Computed values

Within r2SCAN+rVV10, K$_2$Au$_2$NpSe$_4$ (space group C2/m) is found to have an average electron effective mass of 5.80 m_e.